Crystal, System, Theory, Remark, Result
alpha-molybdenum trioxide, Cu_i, DD-RSH-CAM, a lower state may be missing; a charge may not be stable; a further charge may be stable; this method missed its lab check, highest stable charge state 3 e; lowest thermodynamically stable charge state -1 e
"MoI4(ads) → MoI3(ads) + I(ads) on MoSi2(112) (tetragonal, Si termination, Cl precoverage 8.1 nm⁻²)", cell cross-section 1.24 nm^2, rev-vdW-DF2, "this method missed its lab check on clean surfaces' barriers; the surface itself rearranges; it may split as it lands; the layer has a lower arrangement that the search missed; the layer rearranges into a higher form than its reference, and a lower one may exist; may include a further rebuilding of the surface; no saddle, and the path may rise further", "activation energy along the proposed path, from the adsorbed reactant 1.82 eV"